First-principles data

Ti6MoGa (No. 187) | r²SCAN | resistivity–mean free path product along the worst axis: 18.6 ×10⁻¹⁶ Ω m²
Mg8Ga2Sn (No. 12) | r²SCAN | resistivity–mean free path product along the worst axis: 18.3 ×10⁻¹⁶ Ω m²
La2Rh4PdSb3 (No. 115) | r²SCAN | resistivity–mean free path product along the worst axis: 52.5 ×10⁻¹⁶ Ω m²
La3Pd2Zn9 (No. 71) | r²SCAN | resistivity–mean free path product along the worst axis: 33.0 ×10⁻¹⁶ Ω m²
MnPdTe3 (No. 6) | r²SCAN+rVV10 | resistivity–mean free path product along the worst axis: 30.7 ×10⁻¹⁶ Ω m² | degree of spin polarization of the current: 62 %
Nb2SbO6 (No. 15) | r²SCAN | resistivity–mean free path product along the worst axis: 232 ×10⁻¹⁶ Ω m² | degree of spin polarization of the current: 100 %
Au5Sn2Ge2 (C2/m) | r²SCAN | resistivity–mean free path product along the worst axis: 26.1 ×10⁻¹⁶ Ω m²
BaCu2Ga2 (No. 139) | r²SCAN | resistivity–mean free path product along the worst axis: 22.9 ×10⁻¹⁶ Ω m²
VMoB3 (No. 63) | r²SCAN | resistivity–mean free path product along the worst axis: 13.9 ×10⁻¹⁶ Ω m²
NdFe4B4 (No. 86) | r²SCAN | resistivity–mean free path product along the worst axis: 50.6 ×10⁻¹⁶ Ω m²
BaMn3As3 (No. 176) | r²SCAN | resistivity–mean free path product along the worst axis: 448 ×10⁻¹⁶ Ω m²
YTe (No. 187) | r²SCAN+rVV10 | resistivity–mean free path product along the worst axis: 44.9 ×10⁻¹⁶ Ω m² | degree of spin polarization of the current: 3 %
BaRuZnP (No. 129) | r²SCAN | resistivity–mean free path product along the worst axis: 89.6 ×10⁻¹⁶ Ω m²
Au7Zn2Al (C2/c) | r²SCAN | resistivity–mean free path product along the worst axis: 14.5 ×10⁻¹⁶ Ω m²
CaCu2 (P6/mmm) | r²SCAN | resistivity–mean free path product along the worst axis: 16.8 ×10⁻¹⁶ Ω m²
Sc4AuC2As (No. 187) | r²SCAN | resistivity–mean free path product along the worst axis: 269 ×10⁻¹⁶ Ω m² | degree of spin polarization of the current: -6 %